r²SCAN run on intermetallic Co2AuSn4 in R-3m, no. 166 finished: Au quadrupolar coupling constant CQ (absolute value) = 414 MHz, highest NQR transition frequency for Au = 207 MHz
r²SCAN with HSE06 band edges run on calcium magnesium nitride in P-3m1, no. 164, Co_Mg defect, at the chemical potential limit most favorable to the defect finished: energy of formation for net charge +3 with the electron chemical potential at the VBM = -0.38 eV, energy of formation for net charge +1 with the electron chemical potential at the VBM = 0.15 eV
HSE06 run on rubidium copper titanium sulfide (Rb2Cu2TiS4) in P4_2/mcm, no. 132, V_Ti defect finished: (-2/-3) thermodynamic transition level below the conduction band edge = 0.00 eV
r²SCAN run on intermetallic Ti4CoSn in P4/mcc, no. 124 finished: Weiss constant θ = 11 K
r²SCAN run on rubidium silver chromium bromide (Rb3Ag2CrBr9) in P-3m1, no. 164 finished: Curie temperature (Tc) = 46 K, magnetic transition temperature (MFA) = 49 K, Weiss constant θ = 49 K, magnon band width = 8.7 meV
r²SCAN run on strontium iridium oxide (SrIrO4) in Cmc2_1, no. 36 finished: Ir quadrupolar coupling constant CQ (absolute value) = 407 MHz, highest NQR transition frequency for Ir = 229 MHz
HSE06 run on strontium scandium ruthenium oxide (SrScRuO6) in P312, no. 149 finished: magnitude of the largest Ru magnetic moment within atomic spheres = 0.67 Bohr magnetons, magnitude of the largest O magnetic moment within atomic spheres = 0.11 Bohr magnetons
r²SCAN run on YIrAl11 in C2/m finished: iridium electric field gradient (Vzz) = 5.21 ×10²¹ V/m², η of the EFG at Ir = 0.24, Ir quadrupolar coupling constant CQ (absolute value) = 103 MHz, highest NQR transition frequency for Ir = 51.9 MHz
r²SCAN+rVV10 shifted to the HSE06 gap run on rubidium scandium bromide (RbSc2Br6) in C2/m, no. 12 finished: α_direct at λ = 589 nm = 25 per μm
r²SCAN run on lithium osmium nitride (Li6OsN4) in P4_2/nmc, no. 137, 189Os Mössbauer resonance finished: electric quadrupole interaction parameter eQV_zz for osmium = 20.35 mm/s, osmium electric field gradient (Vzz) = 28.6 ×10²¹ V/m², η of the EFG at Os = 0.00
r²SCAN+rVV10 run on Fd-3m C(100) on R-3 CaSnF6(11-20) finished: potential step due to the interface dipole = -0.56 eV
r²SCAN+U run on yttrium cobalt iron oxide (Y2CoFeO6) in C2/m, no. 12 finished: μ_Co = 0.19 Bohr magnetons, μ_Fe = 3.91 Bohr magnetons